PtNiSi2 in Pmn21, neutral Si-on-Pt antisite, 32-atom cell by PBE → mean outward shift of the defect site's first shell of neighbours -0.006 Å, largest shift of a host atom 0.189 Å
InGa3Al2P6 in Pmm2, neutral V_P defect (site 3 of 4), 24 atoms/cell by PBEsol → mean outward shift of the defect site's first shell of neighbours -0.203 Å, largest shift of a host atom 0.353 Å
ζ′-Au5Sn, neutral V_Sn defect, 24 atoms/cell by PBE → mean outward shift of the defect site's first shell of neighbours -0.085 Å, largest shift of a host atom 0.095 Å
PtPdSi in Amm2, neutral Pd_Pt defect (4-fold site), 36 atoms/cell by PBEsol → mean outward shift of the defect site's first shell of neighbours 0.006 Å, largest shift of a host atom 0.044 Å
ordered MoS0.5Se1.5 in P3m1, neutral S_Se defect (site 1 of 3), 24 atoms/cell by rev-vdW-DF2 → mean outward shift of the defect site's first shell of neighbours -0.023 Å, largest shift of a host atom 0.023 Å
ordered W0.5Mo0.5S2 in P-6m2, neutral V_S defect (next to 3 W), 24 atoms/cell by PBE+D3(BJ) → mean outward shift of the defect site's first shell of neighbours -0.043 Å, largest shift of a host atom 0.051 Å
PbAl2SnO6 in R3, neutral Al-on-Pb antisite, 40-atom cell by r2SCAN → mean outward shift of the defect site's first shell of neighbours -0.358 Å, largest shift of a host atom 0.503 Å
KBBF (KBe2BO3F2), neutral V_K defect, 36 atoms/cell by PBE → mean outward shift of the defect site's first shell of neighbours 0.177 Å, largest shift of a host atom 0.191 Å
Ga6TeSe5 in Cm, neutral Se-on-Ga antisite (site 6 of 6), 36-atom cell by PBE+D3(BJ) → mean outward shift of the defect site's first shell of neighbours 0.147 Å, largest shift of a host atom 0.485 Å
ordered Cs0.5Rb0.5H in R-3m, neutral Rb_Cs defect, 28 atoms/cell by PBEsol → mean outward shift of the defect site's first shell of neighbours -0.088 Å, largest shift of a host atom 0.088 Å
ordered W0.5Mo0.5N in Imm2, neutral W_Mo defect, 32 atoms/cell by PBE → mean outward shift of the defect site's first shell of neighbours -0.029 Å, largest shift of a host atom 0.032 Å
AgPd6AuSn4 in P-3m1, neutral Sn vacancy (next to 3 Ag and 8 Pd), 36-atom cell by PBE → mean outward shift of the defect site's first shell of neighbours -0.003 Å, largest shift of a host atom 0.768 Å
ScInAlN3 in P3m1, neutral V_Sc defect, 24 atoms/cell by LDA → mean outward shift of the defect site's first shell of neighbours 0.107 Å, largest shift of a host atom 0.124 Å
NiAs-type NiTe in P63/mmc, neutral Ni vacancy, 32-atom cell by PBEsol → mean outward shift of the defect site's first shell of neighbours -0.005 Å, largest shift of a host atom 0.046 Å
ordered MgSe0.5Te0.5 in Pmn2_1, neutral Se_Te defect, 32 atoms/cell by r2SCAN → mean outward shift of the defect site's first shell of neighbours -0.169 Å, largest shift of a host atom 0.185 Å
Sc2GaAlO6 in R3, neutral Al_Ga defect, 40 atoms/cell by PBEsol → mean outward shift of the defect site's first shell of neighbours -0.057 Å, largest shift of a host atom 0.066 Å
GeBi2Se4 in R3m, neutral V_Bi defect (site 2 of 2), 28 atoms/cell by r2SCAN+rVV10 → mean outward shift of the defect site's first shell of neighbours 0.064 Å, largest shift of a host atom 0.488 Å
scheelite strontium tungsten oxide, neutral V_Sr defect, 24 atoms/cell by PBE → mean outward shift of the defect site's first shell of neighbours 0.116 Å, largest shift of a host atom 0.262 Å
monoclinic yttrium sesquioxide in C2/m, neutral V_O defect (site 3 of 5), 30 atoms/cell by PBE → mean outward shift of the defect site's first shell of neighbours 0.056 Å, largest shift of a host atom 0.082 Å
ZrMoSe2Te2 in Pm, neutral V_Se defect (site 2 of 2), 24 atoms/cell by r2SCAN+rVV10 → mean outward shift of the defect site's first shell of neighbours -0.101 Å, largest shift of a host atom 0.412 Å
W2MoS6 in Cm, neutral W_S defect (site 2 of 6), 36 atoms/cell by rVV10 → mean outward shift of the defect site's first shell of neighbours -0.015 Å, largest shift of a host atom 0.153 Å
α-disodium molybdate, neutral V_Na defect, 28 atoms/cell by r2SCAN → mean outward shift of the defect site's first shell of neighbours 0.089 Å, largest shift of a host atom 0.121 Å
In3Al5Sb8 in Pm, neutral In vacancy (site 3 of 3), 32-atom cell by PBEsol → mean outward shift of the defect site's first shell of neighbours -0.437 Å, largest shift of a host atom 0.511 Å
CuInSn2O6 in R3, neutral V_Cu defect, 40 atoms/cell by PBE → mean outward shift of the defect site's first shell of neighbours 0.126 Å, largest shift of a host atom 0.127 Å